DFT results

Within PBEsol, TiMoAl6 (Cmme) (at 8 GPa) is found to have a N(E) within ~0.4 eV of EF of 0.288 states/eV per atom.
Mo8Ni2Ta (C2/m) was studied in r²SCAN+rVV10, where its N(E) within ~0.4 eV of EF equals 0.922 states/eV per atom.
Within PBEsol, Co2Ba3O6 (I4/mmm) (remark: doubtful: two programs disagree under PBEsol) is found to have a N(E) within ~0.4 eV of EF of 0.647 states/eV per atom.
NbHfS4 (P-3m1) (uniaxial ε_[1-100] = +2.4%, ε⊥ = 0) was studied in SCAN, where its N(E) within ~0.4 eV of EF equals 0.364 states/eV per atom.
Within r2SCAN, CuCo4Se8 (F-43m) ((111) biaxial strain, ε∥ = +1%, ε⊥ = 0) is found to have a N(E) within ~0.4 eV of EF of 0.527 states/eV per atom, a strain energy Es of 1.698 meV atom⁻¹ and an average in-plane normal stress (+ tensile, − compressive) of 1.526 GPa.
CdMgB4 (Pmma) was studied in r²SCAN+D4, where its N(E) within ~0.4 eV of EF equals 0.215 states/eV per atom.
Within LDA, Ga3In5Sb8 (C2/m) is found to have a N(E) within ~0.4 eV of EF of 0.586 states/eV per atom.
Within vdW-DF-cx, NiCr5Nb6 (Immm) (in the unit cell of Nb6Mo5Ni) is found to have a N(E) within ~0.4 eV of EF of 1.108 states/eV per atom.
Within r2SCAN, Pd9Mn7 (I4/mmm) is found to have a N(E) within ~0.4 eV of EF of 0.266 states/eV per atom, a spin polarisation in the vicinity of the Fermi level of 12.02 % and a maximum local spin moment of 4.285 μB.
Within r2SCAN, FeCuSi (Cmcm) (at 8 GPa) is found to have a N(E) within ~0.4 eV of EF of 0.411 states/eV per atom and a maximum local spin moment of 2.277 μB.
Within PBEsol, BaFePtO6 (P-31c) (no spin) is found to have a N(E) within ~0.4 eV of EF of 0.782 states/eV per atom and a ΔE relative to the FM-initialized calculation of 411.9 meV per Fe atom.
FeCo4Pt6Mn (Pmm2) was studied in vdW-DF2, where its N(E) within ~0.4 eV of EF equals 1.162 states/eV per atom, its spin polarisation in the vicinity of the Fermi level equals -30.03 % and its maximum local spin moment equals 3.166 μB.
Within r²SCAN+rVV10, CuCaSrO2F2 (Cmcm) (in the unit cell of SrPbCuO2F2) is found to have a N(E) within ~0.4 eV of EF of 0.106 states/eV per atom.
Within WC, lacunar spinel GaNb4S8 (at 4 GPa) is found to have a N(E) within ~0.4 eV of EF of 0.485 states/eV per atom.
Ta6ZnAu (P4/mmm) was studied in PBEsol, where its N(E) within ~0.4 eV of EF equals 0.795 states/eV per atom.
Within r2SCAN, Zr4NiPt3Ge4 (Pm) (remark: doubtful: the average over energy may be far from the value at the Fermi level itself, and can even change the other way) is found to have a N(E) within ~0.4 eV of EF of 0.288 states/eV per atom.
Within r2SCAN, Nb3PdO8 (Cm) (on the lattice of Nb3NiO8) is found to have a N(E) within ~0.4 eV of EF of 0.299 states/eV per atom.
CoVMn14 (P4/mmm) was studied in PBEsol, where its N(E) within ~0.4 eV of EF equals 1.430 states/eV per atom.
Within r2SCAN, Cu2Ni8Mn (C2/m) is found to have a N(E) within ~0.4 eV of EF of 0.876 states/eV per atom, a spin polarisation in the vicinity of the Fermi level of -60.48 % and a maximum local spin moment of 3.588 μB.
Al5Ga3N7Sb (P3m1) was studied in r²SCAN+D3(BJ), where its N(E) within ~0.4 eV of EF equals 0.067 states/eV per atom.
Within vdW-DF3-opt2, Pt4TiZr2Si4 (Immm) (+2.4% [010] uniaxial strain) is found to have a N(E) within ~0.4 eV of EF of 0.417 states/eV per atom.
LaNi2Ge2 (I4/mmm) was studied in PBEsol, where its N(E) within ~0.4 eV of EF equals 0.839 states/eV per atom.
Sn3TaS7Te (P3m1) was studied in TM, where its N(E) within ~0.4 eV of EF equals 0.336 states/eV per atom.
NaLuTe2 (P3m1) (P3m1 order with 38% unlike pairs) was studied in r2SCAN, where its N(E) within ~0.4 eV of EF equals 0.213 states/eV per atom and its energy relative to the P63/mmc ordering equals 173.5 meV atom⁻¹.